Simulation summary

Compound, Space group, Case, Method, Remark, Result
m-hafnium oxide, -, "S_{O}–La_{Hf} complex, most stable configuration of each charge state", HSE06, not checked against measurements, "lowest principal value of the force dipole tensor at defect charge q = -1, Fermi level at the top of the valence band (positive when it dilates the crystal) 10.2 eV; middle eigenvalue of the elastic dipole tensor, charge state -1, EF at the valence band maximum (positive for lattice expansion) 28.7 eV; maximum principal elastic dipole, charge -1, EF − E_VBM = 0 (positive for expansion) 40.7 eV"
alpha-alumina, R-3c, "H_{i}–Ca_{Al} complex, most stable configuration of each charge state", DD-r²SCAN, the supercell may bias an open shell's anisotropy; not checked against measurements, "lowest principal value of the force dipole tensor at defect charge q = +2, Fermi level at the top of the valence band (positive when it dilates the crystal) 17.4 eV; middle eigenvalue of the elastic dipole tensor, charge state +2, EF at the valence band maximum (positive for lattice expansion) 26.6 eV; maximum principal elastic dipole, charge +2, EF − E_VBM = 0 (positive for expansion) 42.4 eV"
ordered Hf0.5Zr0.5O2, Pc, "V_{O}–Mg_{Hf} complex, ordered alloy, lowest-energy configuration for each charge state", HSE06, not checked against measurements, "lowest eigenvalue of the elastic dipole tensor in charge state 0 (positive for lattice expansion) -5.6 eV; intermediate principal elastic dipole component, charge 0 (sign convention: positive = expansive) 2.2 eV; highest principal component of the elastic dipole tensor, P_max (charge state 0, positive for expansion of the host) 4.9 eV"